Simulation summary

Task: estimate the r²SCAN result for the (001) orthorhombic titanium iridium germanide TiIrGe surface in Pnma, orthorhombic (Ti termination above Ge).
Answer: work function 4.24 eV